Relaxed structures from a DFT study of Re on Ga's site in Ga3AlP4 (P-43m)

They can include metastable forms and reference structures, such as a clean host or a free molecule. Learned potentials proposed many of the starting structures, and made any amorphous part.

A periodic cell (Al12Ga35P48Re, charge -1, atomic moments summing to 0.6 μB), relaxed in r2SCAN with forces of up to 0.14 eV/Å left:
96
Lattice="5.4595 10.9189 5.4595 5.4595 5.4595 -10.9189 -5.4595 10.9189 -5.4595" pbc="T T T"
Al 0.012 16.396 -16.357
P 1.309 17.792 -14.937
Ga 0.001 13.655 -13.649
P 1.369 15.017 -12.288
P 4.092 17.74 -12.284
P 4.093 23.197 -12.284
Ga -2.727 13.648 -10.913
Ga 2.724 13.645 -10.925
Al 0.006 16.381 -10.92
Ga 2.725 19.116 -10.924
P 4.074 9.562 -9.585
P 1.355 12.285 -9.555
P -1.366 15.017 -9.552
P 4.096 15.009 -9.557
P 4.098 20.479 -9.553
P 1.372 17.741 -9.549
Ga 2.755 5.479 -8.167
Ga 0.012 8.187 -8.19
Re 5.405 8.229 -8.226
Ga -2.726 10.914 -8.185
Ga 2.725 10.921 -8.194
Ga 8.167 10.892 -8.169
Ga -0.007 13.648 -8.186
Ga 5.461 13.641 -8.19
Ga 2.731 16.373 -8.187
Ga 0 19.101 -8.191
Ga 5.454 19.111 -8.197
Ga 2.732 21.841 -8.194
P 4.178 6.858 -6.852
P 6.783 9.47 -6.865
P 1.373 9.551 -6.825
P -1.358 12.276 -6.822
P 4.1 12.277 -6.823
P 1.364 15.012 -6.818
P 6.829 15.011 -6.826
P 4.102 17.739 -6.82
P 1.367 20.473 -6.828
P 6.811 20.478 -6.84
P 4.094 23.205 -6.825
Al 0.008 5.453 -5.46
Ga -2.723 8.188 -5.461
Ga 2.754 8.165 -5.476
Al 0.008 10.907 -5.465
Al 5.47 10.886 -5.477
Ga 2.737 13.641 -5.462
Ga 8.199 13.648 -5.456
Al -0.009 16.368 -5.452
Al 5.471 16.375 -5.453
Ga 2.732 19.106 -5.46
Ga 8.179 19.111 -5.476
Al 5.46 21.836 -5.462
Ga -2.752 13.618 -5.439
P 1.371 6.819 -4.099
P -1.356 9.551 -4.105
P 4.093 9.553 -4.093
P 1.365 12.283 -4.099
P 6.821 12.275 -4.111
P -1.377 15.01 -4.097
P 4.096 15.015 -4.094
P 9.553 15.019 -4.096
P 1.364 17.741 -4.097
P 6.833 17.742 -4.096
P 4.097 20.471 -4.095
Ga 0.003 2.728 -2.726
Ga 2.726 5.449 -2.725
Ga -2.73 5.462 -2.731
Ga 0.002 8.187 -2.74
Ga -2.738 10.932 -2.75
Ga 2.732 10.916 -2.733
Ga -0.011 13.643 -2.734
Ga 5.464 13.641 -2.734
Ga 2.732 16.378 -2.726
Ga -0.002 19.105 -2.726
P 1.366 4.091 -1.361
P -1.359 6.828 -1.372
P 4.094 6.819 -1.362
P 1.364 9.555 -1.368
P 4.097 12.282 -1.361
P 1.362 15.01 -1.371
P 6.829 15.01 -1.37
P 4.105 17.742 -1.365
P 1.361 20.476 -1.359
Al -0.002 5.457 -0.009
Ga 2.725 8.181 0.002
Al -0.006 10.917 -0.007
Al 5.463 10.913 0.001
Ga 2.729 13.649 0.001
Al 0.002 16.376 0.001
P 1.363 6.818 1.362
P 4.093 9.553 1.362
P 1.362 12.281 1.36
P 6.824 12.279 1.365
P 4.097 15.014 1.364
P 1.364 17.747 1.36
Ga 2.734 10.921 2.732
P 4.097 12.283 4.095

A periodic cell (Al12Ga35P48Re, charge +1, atomic moments summing to 0.8 μB), relaxed in r2SCAN:
96
Lattice="5.4595 10.9189 5.4595 5.4595 5.4595 -10.9189 -5.4595 10.9189 -5.4595" pbc="T T T"
P 1.351 17.787 -14.973
Ga 2.746 16.371 -13.625
P 4.098 12.271 -12.27
P 1.366 15.008 -12.285
P 4.099 23.204 -12.278
Al -0.004 10.919 -10.915
Ga 2.735 13.649 -10.911
Al 0.032 16.381 -10.915
Ga 2.748 19.089 -10.902
P 1.365 12.283 -9.554
P -1.366 15.029 -9.568
P 4.095 15.021 -9.554
P 4.095 20.484 -9.559
P 4.129 9.514 -9.498
P 1.365 17.752 -9.546
Re 5.466 8.181 -8.183
Ga -2.733 10.925 -8.189
Ga 2.721 10.943 -8.161
Ga 0.003 13.666 -8.187
Ga 5.463 13.663 -8.186
Ga 2.737 16.382 -8.183
Ga 5.46 19.107 -8.189
Ga 2.731 21.84 -8.19
Ga 5.459 24.561 -8.189
P 4.114 6.866 -6.865
P 6.8 9.522 -6.868
P 1.357 9.564 -6.828
P -1.369 12.29 -6.821
P 4.1 12.3 -6.821
P 1.366 15.026 -6.822
P 6.828 15.024 -6.824
P 4.094 17.752 -6.82
P 1.367 20.48 -6.827
P 6.826 20.483 -6.819
P 4.095 23.206 -6.822
Ga 2.729 2.731 -5.461
Ga -2.728 8.191 -5.459
Al 0.002 10.93 -5.453
Al 5.432 10.925 -5.455
Ga 8.187 13.65 -5.467
Ga -2.715 13.685 -5.477
Ga 2.729 13.66 -5.456
Al 0.006 16.392 -5.457
Al 5.457 16.381 -5.464
Al 10.891 16.383 -5.46
Ga 2.729 19.116 -5.457
Ga 8.178 19.091 -5.471
Ga 2.716 8.223 -5.447
P 1.364 6.824 -4.106
P -1.364 9.558 -4.096
P 4.094 9.561 -4.086
P 1.365 12.294 -4.097
P 6.827 12.277 -4.11
P -1.358 15.023 -4.095
P 4.095 15.024 -4.096
P 9.555 15.01 -4.095
P 1.367 17.754 -4.09
P 6.816 17.752 -4.098
P 4.091 20.482 -4.091
Ga 8.176 16.37 -2.754
Ga -2.731 5.46 -2.73
Ga 2.735 5.472 -2.734
Ga 0.007 8.192 -2.725
Ga 5.46 8.194 -2.721
Ga 2.728 10.932 -2.725
Ga 5.454 13.647 -2.739
Ga 0.008 13.656 -2.728
Ga 2.732 16.385 -2.727
Ga -0.001 19.117 -2.727
Ga 5.452 19.113 -2.73
P 1.364 4.103 -1.377
P 4.095 6.83 -1.363
P 1.368 9.561 -1.365
P -1.352 12.289 -1.361
P 4.1 12.287 -1.362
P 1.368 15.021 -1.367
P 6.827 15.016 -1.372
P 4.098 17.749 -1.363
P 1.363 20.491 -1.349
Al 0.035 5.467 0.001
Ga 2.735 8.199 -0.001
Al 0.008 10.921 0.007
Al 5.464 10.921 0
Ga 2.733 13.654 -0.003
Al 0.008 16.378 0
Al 5.455 16.375 -0.006
P 1.365 6.84 1.366
P 4.096 9.563 1.366
P 1.368 12.294 1.362
P 6.824 12.29 1.362
P 4.093 15.019 1.365
P 1.367 17.749 1.363
Ga 2.745 5.481 2.709
Ga 2.728 10.924 2.726
Ga 5.461 13.653 2.721
P 4.097 12.294 4.088

A periodic cell (Al6Ga17P24Re, charge +2, net moment 2 μB), relaxed in HSE06 with forces of up to 0.11 eV/Å left:
48
Lattice="-5.4595 -5.4595 5.4595 -5.4595 5.4595 5.4595 -5.4595 0 -10.9189" pbc="T T T"
P -6.794 1.41 -6.866
Ga -8.161 -2.667 -5.49
Al -10.884 0.016 -5.475
Al -5.405 0.002 -5.455
Ga -8.212 2.791 -5.43
P -12.251 -1.403 -4.053
P -6.803 -1.352 -4.108
P -9.547 1.37 -4.103
P -4.097 1.371 -4.079
P -9.59 -4.041 -4.046
Ga -8.151 0.029 -2.78
Re -10.921 -2.719 -2.723
Ga -13.68 0.028 -2.68
Ga -2.726 -0.012 -2.73
Ga -10.916 2.738 -2.73
Ga -5.455 2.728 -2.707
P -9.583 -1.4 -1.405
P -4.087 -1.371 -1.367
P -6.825 1.35 -1.359
P -12.285 1.374 -1.355
P -9.551 4.081 -1.358
Ga -8.158 -2.783 0.025
Al -10.95 0.016 0.016
Al -5.452 -0.013 -0.01
Al -0.051 0.003 -0.003
Ga -8.179 2.717 0.006
P -6.829 -1.361 1.348
P -12.279 -1.353 1.38
P -9.541 1.344 1.354
P -4.115 1.369 1.372
P -6.826 4.088 1.366
Ga -5.456 -2.733 2.705
Ga -8.187 -0.018 2.73
Ga -2.746 -0.02 2.67
Ga -10.891 2.726 2.717
Ga -5.481 2.727 2.742
Ga -13.628 -0.018 2.79
P -6.816 -4.086 4.079
P -9.545 -1.361 4.111
P -4.098 -1.354 4.083
P -6.831 1.343 4.105
P -12.26 1.371 4.088
P -4.113 4.109 4.109
Ga -8.215 -2.784 5.433
Al -10.922 -0.012 5.468
Ga -8.193 2.716 5.451
P -9.547 1.349 6.817
P -6.822 4.079 6.819

A periodic cell (Al6Ga17P24Re, charge +1, net moment 1 μB), relaxed in HSE06:
48
Lattice="-5.4595 -5.4595 5.4595 -5.4595 5.4595 5.4595 -5.4595 0 -10.9189" pbc="T T T"
P -6.799 1.4 -6.865
Ga -8.171 -2.696 -5.481
Al -10.884 -0.003 -5.465
Al -5.415 0.004 -5.466
Ga -8.19 2.766 -5.446
P -9.572 -4.052 -4.051
P -12.255 -1.405 -4.051
P -6.807 -1.352 -4.116
P -9.538 1.365 -4.107
P -12.274 4.081 -4.1
Ga -8.164 0.01 -2.759
Re -10.92 -2.732 -2.73
Ga -13.656 0.012 -2.707
Ga -2.721 -0.014 -2.732
Ga -10.906 2.73 -2.734
P -15.019 -1.352 -1.353
P -9.574 -1.408 -1.417
P -4.087 -1.376 -1.371
P -12.278 1.371 -1.362
P -6.815 1.355 -1.372
P -9.542 4.084 -1.364
Ga -8.167 -2.764 0.002
Al -10.937 -0.002 -0.004
Al -5.45 -0.009 -0.011
Al -0.027 0.005 0.001
Ga -8.177 2.714 -0.002
P -6.823 -1.367 1.346
P -9.544 1.342 1.349
P -9.542 -4.096 1.368
P -12.268 -1.363 1.375
P -4.103 1.361 1.367
P -6.818 4.084 1.361
Ga -10.899 -2.734 2.741
Ga -5.454 -2.736 2.709
Ga -8.181 -0.016 2.724
Ga -2.725 -0.01 2.697
Ga -10.902 2.724 2.711
Ga -5.465 2.724 2.74
Ga -13.635 -0.009 2.751
P -6.813 -4.094 4.081
P -9.533 -1.366 4.107
P -4.089 -1.362 4.079
P -6.819 1.339 4.103
P -12.26 1.359 4.087
Ga -8.192 -2.767 5.448
Al -10.912 -0.009 5.464
Ga -8.183 2.718 5.451
P -9.541 1.354 6.819

A periodic cell (Al6Ga17P24Re), relaxed in HSE06 with forces of up to 0.12 eV/Å left:
48
Lattice="-5.4595 -5.4595 5.4595 -5.4595 5.4595 5.4595 -5.4595 0 -10.9189" pbc="T T T"
P -6.813 -1.356 -9.546
Ga -8.175 0.009 -8.18
P -6.788 1.416 -6.85
P -9.548 -1.35 -6.813
Ga -8.176 -2.709 -5.454
Al -5.443 0.02 -5.462
Al -10.917 -5.443 -5.444
Al -10.904 0.006 -5.44
Ga -8.182 2.746 -5.446
P -9.574 -4.047 -4.054
P -6.804 -1.348 -4.096
P -9.543 1.373 -4.085
P -12.235 -1.396 -4.04
Re -10.905 -2.727 -2.721
Ga -5.449 -2.72 -2.722
Ga -13.639 0.009 -2.715
Ga -8.176 0.005 -2.731
Ga -2.718 0.008 -2.721
Ga -10.91 2.74 -2.72
P -9.586 -1.393 -1.398
P -4.082 -1.358 -1.352
P -12.276 1.376 -1.352
P -6.813 1.367 -1.361
P -9.545 4.102 -1.354
P -15.006 -1.348 -1.347
Ga -8.181 -2.728 -0.003
Al -10.915 0.007 0.002
Al -5.45 0.006 0.009
Ga -8.179 2.732 0.005
P -9.54 -4.086 1.37
P -6.823 -1.359 1.366
P -12.273 -1.349 1.375
P -9.547 1.367 1.37
P -4.087 1.369 1.373
P -6.814 4.099 1.372
Ga -10.906 -2.722 2.735
Ga -5.453 -2.72 2.738
Ga -13.643 0.012 2.74
Ga -8.178 0.004 2.737
Ga -5.447 2.739 2.741
P -6.817 -4.083 4.105
P -9.538 -1.359 4.107
P -12.266 1.367 4.106
P -6.808 1.365 4.106
Ga -8.176 -2.724 5.476
Al -10.906 0.005 5.471
Ga -8.175 2.732 5.469
P -9.543 1.372 6.835

A periodic cell (Al6Ga17P24Re, charge -1, net moment 1 μB), relaxed in HSE06:
48
Lattice="-5.4595 -5.4595 5.4595 -5.4595 5.4595 5.4595 -5.4595 0 -10.9189" pbc="T T T"
P -6.807 -1.334 -9.54
Ga -8.178 0.027 -8.157
P -9.546 -1.354 -6.811
P -6.842 1.425 -6.786
Ga -8.15 -2.723 -5.48
Al -5.465 0.032 -5.452
Al -10.896 -5.424 -5.445
Al -10.912 -0.021 -5.418
Ga -8.208 2.738 -5.42
P -9.525 -4.023 -4.107
P -6.809 -1.353 -4.092
P -9.559 1.363 -4.064
P -12.2 -1.426 -4.021
Re -10.916 -2.82 -2.718
Ga -5.452 -2.722 -2.725
Ga -13.613 -0.025 -2.738
Ga -8.201 -0.025 -2.706
Ga -2.718 0.013 -2.721
Ga -10.908 2.737 -2.719
P -6.809 -4.089 -1.35
P -9.617 -1.428 -1.428
P -4.087 -1.353 -1.35
P -12.257 1.363 -1.376
P -6.819 1.376 -1.367
P -9.55 4.128 -1.36
P -15.008 -1.349 -1.346
Ga -8.199 -2.702 -0.021
Al -10.901 -0.023 -0.026
Al -5.457 0.019 0.009
Ga -8.187 2.747 -0.004
P -9.535 -4.082 1.37
P -12.271 -1.351 1.372
P -6.826 -1.355 1.365
P -9.553 1.369 1.358
P -4.089 1.373 1.37
P -6.81 4.106 1.367
Ga -10.903 -2.716 2.734
Ga -5.451 -2.716 2.739
Ga -13.642 0.031 2.713
Ga -8.178 0.022 2.737
Ga -5.444 2.741 2.744
P -6.82 -4.079 4.104
P -9.531 -1.354 4.108
P -6.803 1.369 4.117
Ga -8.158 -2.702 5.493
Al -10.899 0.018 5.467
Ga -8.17 2.748 5.478
P -9.535 1.375 6.842

A periodic cell (Al6Ga17P24Re, charge -2, net moment 2 μB), relaxed in HSE06:
48
Lattice="-5.4595 -5.4595 5.4595 -5.4595 5.4595 5.4595 -5.4595 0 -10.9189" pbc="T T T"
P -6.815 -1.338 -9.536
Ga -8.177 0.039 -8.142
P -9.534 -1.372 -6.806
P -6.819 1.438 -6.828
P -9.566 4.099 -6.804
Ga -8.159 -2.77 -5.466
Al -5.484 0.042 -5.484
Ga -8.213 2.692 -5.451
Al -10.89 -5.412 -5.426
Al -10.933 -0.056 -5.424
P -9.562 -4.005 -4.078
P -12.271 -1.454 -4.088
P -6.807 -1.366 -4.11
P -9.568 1.326 -4.073
Re -10.93 -2.742 -2.728
Ga -5.462 -2.728 -2.732
Ga -8.206 -0.061 -2.702
Ga -2.728 0.006 -2.73
Ga -10.914 2.713 -2.729
P -6.818 -4.094 -1.357
P -9.565 -1.468 -1.385
P -4.095 -1.359 -1.354
P -12.262 1.328 -1.388
P -6.823 1.372 -1.38
P -9.558 4.124 -1.379
Ga -8.174 -2.707 0.008
Al -10.894 -0.059 -0.041
Al -5.465 0.017 0.007
Ga -8.201 2.743 -0.023
P -12.298 -1.367 1.346
P -9.565 1.364 1.346
P -9.545 -4.095 1.359
P -6.804 -1.351 1.394
P -4.095 1.368 1.361
P -6.821 4.1 1.354
Ga -10.926 -2.718 2.702
Ga -13.659 0.044 2.683
Ga -8.186 0.026 2.73
Ga -5.452 2.737 2.734
Ga -5.448 -2.721 2.754
P -6.828 -4.095 4.1
P -9.571 -1.351 4.067
P -6.807 1.367 4.112
Ga -8.2 -2.709 5.448
Al -10.91 0.016 5.454
Ga -8.172 2.746 5.48
P -9.548 1.373 6.836
Ga -8.167 -0.056 8.16

A periodic cell (Al6Ga17P24Re, charge +4), relaxed in HSE06:
48
Lattice="-5.4595 -5.4595 5.4595 -5.4595 5.4595 5.4595 -5.4595 0 -10.9189" pbc="T T T"
P -6.743 1.453 -6.897
Ga -8.11 -2.625 -5.537
Al -10.87 0.033 -5.497
Al -5.362 -0.028 -5.422
Ga -8.254 2.832 -5.392
P -6.797 -1.357 -4.1
P -9.547 1.354 -4.099
P -12.277 4.069 -4.099
P -9.64 -3.998 -4.012
P -12.242 -1.415 -4.024
Ga -8.109 0.056 -2.796
Re -10.919 -2.699 -2.723
Ga -2.724 -0.03 -2.73
Ga -10.911 2.735 -2.735
Ga -5.457 2.721 -2.697
P -9.597 -1.408 -1.421
P -4.086 -1.37 -1.368
P -12.283 1.362 -1.364
P -9.554 4.069 -1.362
P -6.818 1.355 -1.343
Al -10.965 0.035 0.039
Al -5.449 -0.021 -0.013
Al -0.093 -0.025 -0.04
Ga -8.173 2.711 0.021
Ga -8.113 -2.804 0.063
P -9.553 -4.074 1.385
P -12.27 -1.36 1.382
P -6.816 -1.35 1.356
P -9.529 1.339 1.357
P -4.118 1.379 1.382
P -6.827 4.088 1.366
Ga -2.785 -0.064 2.624
Ga -5.456 -2.736 2.694
Ga -8.188 -0.026 2.731
Ga -10.869 2.721 2.713
Ga -5.502 2.718 2.743
Ga -13.582 -0.062 2.84
P -6.821 -4.07 4.073
P -9.56 -1.35 4.102
P -4.107 -1.362 4.084
P -6.844 1.338 4.104
P -12.252 1.385 4.08
P -4.125 4.103 4.103
Ga -8.267 -2.807 5.389
Ga -8.202 2.711 5.437
Al -10.928 -0.019 5.47
P -9.557 1.356 6.802
Ga -8.268 0.059 8.257

A periodic cell (Al6Ga17P24Re, charge -4), relaxed in HSE06 with forces of up to 0.11 eV/Å left:
48
Lattice="-5.4595 -5.4595 5.4595 -5.4595 5.4595 5.4595 -5.4595 0 -10.9189" pbc="T T T"
P -6.807 -1.311 -9.533
Ga -8.182 0.069 -8.133
P -9.522 -1.379 -6.801
P -6.835 1.467 -6.819
P -9.556 4.105 -6.795
Ga -8.13 -2.802 -5.491
Al -5.477 0.079 -5.5
Al -10.886 -5.375 -5.428
Al -10.939 -0.084 -5.413
Ga -8.231 2.658 -5.446
P -9.535 -3.974 -4.107
P -12.228 -1.512 -4.072
P -6.805 -1.361 -4.141
P -9.577 1.296 -4.06
Ga -5.462 -2.711 -2.755
Re -10.919 -2.807 -2.732
Ga -8.205 -0.092 -2.686
Ga -2.724 0.02 -2.739
Ga -10.91 2.7 -2.74
P -6.814 -4.073 -1.368
P -9.587 -1.513 -1.414
P -4.103 -1.331 -1.362
P -12.24 1.299 -1.419
P -6.821 1.406 -1.389
P -9.555 4.148 -1.401
Al -10.875 -0.083 -0.068
Ga -8.171 -2.673 -0.006
Al -5.466 0.049 0.002
Ga -8.194 2.788 -0.037
P -12.298 -1.374 1.319
P -9.558 1.387 1.316
P -6.803 4.131 1.347
P -9.536 -4.072 1.351
P -6.793 -1.305 1.402
P -4.087 1.387 1.35
Ga -10.919 -2.687 2.692
Ga -5.442 -2.695 2.747
Ga -13.643 0.072 2.654
Ga -8.177 0.076 2.723
Ga -5.437 2.753 2.736
P -9.569 -1.303 4.044
P -6.826 -4.075 4.087
P -6.795 1.389 4.125
Ga -8.188 -2.677 5.444
Al -10.9 0.047 5.439
Ga -8.163 2.787 5.475
P -9.538 1.403 6.824
Ga -8.15 -0.086 8.123

A periodic cell (Al6Ga17P24Re, charge -3, net moment 3 μB), relaxed in HSE06:
48
Lattice="-5.4595 -5.4595 5.4595 -5.4595 5.4595 5.4595 -5.4595 0 -10.9189" pbc="T T T"
P -6.816 -1.346 -9.538
Ga -8.179 0.004 -8.116
P -6.799 1.4 -6.859
P -9.57 -1.387 -6.783
P -9.55 4.094 -6.823
Al -5.501 0.023 -5.492
Ga -8.176 2.675 -5.492
Al -10.875 -5.434 -5.423
Ga -8.194 -2.783 -5.429
Al -10.949 -0.039 -5.406
P -9.571 -4.06 -4.061
P -6.825 -1.367 -4.093
P -9.558 1.344 -4.086
P -12.247 -1.416 -4.048
Re -10.917 -2.75 -2.732
Ga -5.476 -2.726 -2.725
Ga -8.213 -0.032 -2.693
Ga -2.729 0.013 -2.73
Ga -10.917 2.703 -2.731
P -6.836 -4.1 -1.369
P -9.588 -1.419 -1.413
P -4.097 -1.357 -1.353
P -12.272 1.344 -1.375
P -6.803 1.389 -1.37
P -9.561 4.112 -1.38
Al -10.883 -0.039 -0.053
Ga -8.21 -2.687 -0.034
Al -5.457 0.023 0.014
Ga -8.202 2.746 -0.02
P -9.546 -4.101 1.343
P -12.263 -1.387 1.326
P -6.819 -1.349 1.381
P -9.566 1.376 1.362
P -4.074 1.357 1.368
P -6.818 4.102 1.357
Ga -10.903 -2.718 2.7
Ga -13.654 0.003 2.66
Ga -8.186 0.032 2.732
Ga -5.435 2.733 2.724
Ga -5.473 -2.718 2.76
P -6.829 -4.102 4.116
P -9.558 -1.348 4.08
P -6.805 1.379 4.099
Al -10.921 0.022 5.447
Ga -8.162 -2.687 5.49
Ga -8.174 2.744 5.48
P -9.575 1.389 6.83
Ga -8.162 -0.029 8.151

A periodic cell (Al6Ga17P24Re, charge +3, net moment 1 μB), relaxed in HSE06 with forces of up to 0.17 eV/Å left:
48
Lattice="-5.4595 -5.4595 5.4595 -5.4595 5.4595 5.4595 -5.4595 0 -10.9189" pbc="T T T"
P -6.739 1.395 -6.899
Ga -8.126 -2.655 -5.515
Al -10.874 0.015 -5.496
Al -5.379 -0.011 -5.446
Ga -8.227 2.807 -5.418
P -6.787 -1.365 -4.109
P -9.539 1.348 -4.108
P -12.276 4.076 -4.1
P -9.639 -4.056 -4.015
P -12.218 -1.399 -4.033
Ga -8.122 0.027 -2.792
Re -10.917 -2.713 -2.725
Ga -13.7 0.028 -2.675
Ga -2.719 -0.015 -2.734
Ga -10.905 2.738 -2.739
Ga -5.449 2.724 -2.7
P -9.603 -1.397 -1.429
P -4.08 -1.368 -1.373
P -6.817 1.345 -1.361
P -12.276 1.356 -1.363
P -9.543 4.077 -1.368
Ga -8.13 -2.807 0.04
Al -10.945 0.018 0.028
Al -5.445 -0.016 -0.016
Al -0.066 -0.008 -0.023
Ga -8.164 2.714 0.006
P -6.821 -1.356 1.341
P -9.526 1.343 1.348
P -9.552 -4.083 1.383
P -12.263 -1.365 1.377
P -4.116 1.37 1.376
P -6.821 4.089 1.362
Ga -5.451 -2.737 2.69
Ga -8.18 -0.019 2.726
Ga -2.76 -0.037 2.651
Ga -10.869 2.721 2.713
Ga -5.491 2.722 2.738
Ga -13.599 -0.033 2.802
P -6.81 -4.078 4.069
P -9.541 -1.353 4.11
P -4.098 -1.372 4.08
P -6.83 1.341 4.104
P -12.245 1.373 4.078
P -4.12 4.098 4.104
Ga -8.237 -2.807 5.408
Ga -8.196 2.716 5.44
Al -10.919 -0.015 5.467
P -9.541 1.347 6.808

A periodic cell (Al6Ga17P24Re, charge -2), relaxed in HSE06 with forces of up to 0.22 eV/Å left:
48
Lattice="-5.4595 -5.4595 5.4595 -5.4595 5.4595 5.4595 -5.4595 0 -10.9189" pbc="T T T"
P -6.807 -1.345 -9.556
P -6.963 1.284 -6.687
Ga -8.18 -2.762 -5.463
Al -10.879 -5.394 -5.423
Al -10.914 -0.02 -5.423
Al -5.46 -0.009 -5.44
Ga -8.217 2.779 -5.429
P -6.82 -1.375 -4.087
P -9.554 1.372 -4.078
P -9.601 -3.95 -4.041
P -12.12 -1.454 -4.011
Ga -13.58 -0.049 -2.785
Ga -8.215 -0.031 -2.703
Ga -2.728 0.016 -2.738
Ga -10.918 2.719 -2.72
Re -11.063 -2.931 -2.595
P -9.648 -1.473 -1.515
P -4.092 -1.364 -1.367
P -15.015 -1.32 -1.361
P -12.265 1.346 -1.384
P -6.805 1.386 -1.386
P -9.549 4.117 -1.373
Ga -8.227 -2.682 -0.071
Al -10.878 -0.053 -0.079
Al -5.451 0.027 -0.007
Ga -8.187 2.74 -0.022
P -9.541 -4.079 1.346
P -6.827 -1.359 1.336
P -9.561 1.356 1.336
P -6.813 4.107 1.35
P -12.266 -1.335 1.36
P -4.079 1.38 1.358
Ga -10.896 -2.709 2.72
Ga -5.464 -2.732 2.727
Ga -8.169 0.027 2.711
Ga -2.756 -0.021 2.73
Ga -13.679 0.053 2.674
Ga -10.928 2.716 2.726
Ga -5.44 2.747 2.732
P -6.831 -4.089 4.098
P -4.11 -1.384 4.102
P -9.515 -1.349 4.096
P -12.282 1.355 4.102
P -6.796 1.371 4.093
Al -10.899 0.016 5.449
Ga -8.124 -2.671 5.504
Ga -8.168 2.741 5.46
P -9.535 1.368 6.826

A periodic cell (Al6Ga17P24Re, charge +2, net moment 2 μB), relaxed in DD-RSH-CAM with forces of up to 0.16 eV/Å left:
48
Lattice="-5.4595 -5.4595 5.4595 -5.4595 5.4595 5.4595 -5.4595 0 -10.9189" pbc="T T T"
P -6.784 1.41 -6.866
Ga -8.165 -2.669 -5.486
Al -10.881 0.015 -5.474
Al -5.403 0.004 -5.457
Ga -8.208 2.789 -5.434
P -12.241 -1.403 -4.053
P -6.799 -1.348 -4.114
P -9.547 1.368 -4.107
P -4.1 1.371 -4.081
P -9.6 -4.04 -4.045
Ga -8.155 0.023 -2.78
Re -10.922 -2.718 -2.722
Ga -13.677 0.023 -2.681
Ga -2.726 -0.01 -2.73
Ga -10.916 2.736 -2.73
Ga -5.457 2.728 -2.705
P -9.593 -1.4 -1.404
P -4.089 -1.368 -1.365
P -6.825 1.344 -1.357
P -12.286 1.372 -1.351
P -9.553 4.083 -1.357
Ga -8.161 -2.783 0.02
Al -10.954 0.015 0.015
Al -5.453 -0.014 -0.01
Al -0.054 0.006 -0.001
Ga -8.179 2.717 0.005
P -6.828 -1.359 1.343
P -9.544 1.339 1.349
P -12.278 -1.35 1.379
P -4.12 1.367 1.369
P -6.823 4.091 1.364
Ga -5.455 -2.732 2.702
Ga -8.187 -0.019 2.73
Ga -2.743 -0.016 2.671
Ga -10.891 2.727 2.714
Ga -5.482 2.728 2.744
Ga -13.631 -0.013 2.789
P -6.813 -4.086 4.081
P -9.546 -1.359 4.116
P -4.098 -1.352 4.084
P -6.828 1.338 4.11
P -12.255 1.368 4.09
P -4.117 4.114 4.115
Ga -8.212 -2.783 5.438
Al -10.922 -0.013 5.469
Ga -8.193 2.716 5.451
P -9.546 1.344 6.815
P -6.82 4.082 6.817

A periodic cell (Al6Ga17P24Re, charge +1, net moment 1 μB), relaxed in DD-RSH-CAM with forces of up to 0.15 eV/Å left:
48
Lattice="-5.4595 -5.4595 5.4595 -5.4595 5.4595 5.4595 -5.4595 0 -10.9189" pbc="T T T"
P -6.787 1.398 -6.869
Ga -8.177 -2.698 -5.477
Al -10.883 -0.005 -5.464
Al -5.414 0.005 -5.468
Ga -8.185 2.764 -5.451
P -6.804 -1.349 -4.12
P -9.539 1.363 -4.112
P -12.271 4.084 -4.102
P -9.584 -4.053 -4.047
P -12.243 -1.403 -4.048
Ga -8.166 0.007 -2.759
Re -10.92 -2.73 -2.729
Ga -13.653 0.008 -2.707
Ga -2.72 -0.013 -2.732
Ga -10.906 2.728 -2.734
P -9.585 -1.407 -1.42
P -4.09 -1.373 -1.369
P -12.278 1.368 -1.357
P -6.814 1.351 -1.37
P -9.545 4.087 -1.363
P -15.022 -1.349 -1.348
Ga -8.172 -2.764 -0.004
Al -10.938 -0.004 -0.005
Al -5.45 -0.009 -0.012
Al -0.028 0.007 0.002
Ga -8.178 2.715 -0.003
P -6.824 -1.365 1.34
P -9.547 1.338 1.345
P -9.546 -4.097 1.366
P -12.265 -1.361 1.373
P -4.106 1.358 1.365
P -6.815 4.087 1.359
Ga -10.898 -2.734 2.743
Ga -5.455 -2.735 2.706
Ga -13.638 -0.007 2.749
Ga -8.181 -0.016 2.724
Ga -2.723 -0.009 2.699
Ga -10.902 2.724 2.71
Ga -5.465 2.724 2.742
P -6.81 -4.095 4.084
P -9.533 -1.363 4.114
P -4.092 -1.36 4.081
P -6.816 1.335 4.107
P -12.257 1.356 4.089
Ga -8.187 -2.767 5.454
Al -10.912 -0.009 5.465
Ga -8.182 2.718 5.451
P -9.542 1.35 6.817

A periodic cell (Al6Ga17P24Re), relaxed in DD-RSH-CAM with forces of up to 0.18 eV/Å left:
48
Lattice="-5.4595 -5.4595 5.4595 -5.4595 5.4595 5.4595 -5.4595 0 -10.9189" pbc="T T T"
P -6.81 -1.353 -9.549
Ga -8.172 0.011 -8.179
P -6.779 1.419 -6.854
P -9.55 -1.346 -6.811
Ga -8.18 -2.71 -5.452
Al -5.444 0.022 -5.465
Al -10.916 -5.44 -5.441
Al -10.904 0.004 -5.438
Ga -8.179 2.745 -5.448
P -9.583 -4.044 -4.051
P -6.802 -1.344 -4.1
P -9.544 1.371 -4.089
P -12.225 -1.399 -4.036
Re -10.905 -2.727 -2.721
Ga -5.449 -2.72 -2.723
Ga -13.635 0.005 -2.716
Ga -8.18 0.001 -2.731
Ga -2.718 0.009 -2.721
Ga -10.91 2.739 -2.72
P -9.595 -1.396 -1.401
P -4.085 -1.356 -1.35
P -6.812 1.363 -1.359
P -9.548 4.105 -1.351
P -15.009 -1.344 -1.343
P -12.275 1.374 -1.348
Ga -8.185 -2.726 -0.007
Al -10.915 0.006 0
Al -5.45 0.006 0.008
Ga -8.18 2.731 0.004
P -9.544 -4.088 1.367
P -6.821 -1.357 1.361
P -12.271 -1.345 1.372
P -9.55 1.363 1.366
P -4.089 1.366 1.371
P -6.811 4.102 1.369
Ga -10.906 -2.721 2.736
Ga -5.452 -2.72 2.737
Ga -13.646 0.014 2.738
Ga -8.178 0.003 2.737
Ga -5.446 2.74 2.742
P -6.813 -4.085 4.108
P -9.54 -1.357 4.111
P -12.264 1.364 4.108
P -6.805 1.361 4.11
Ga -8.172 -2.723 5.479
Al -10.907 0.005 5.471
Ga -8.175 2.732 5.47
P -9.545 1.367 6.833
